Simulation summary

We ran PBEsol on HSE06 geometries on a nearest-neighbor N_As–H_i pair in gallium arsenide (charge 0, spin 1/2, about C3v symmetry, nucleus: As with 4 Ga at 2.45 to 2.48 Å, 8.4 Å from the atom with the most spin, mean of 6 alike) (remark: the isotropic part lacks core polarization; in a test radical the isotropic part was over 25% off the all-electron value) and found that its ⁷⁵As isotropic hyperfine coupling constant a_iso is 8.31 MHz and its axial component T of the As-75 hyperfine tensor (A∥ = a_iso + 2T) is 0.45 MHz.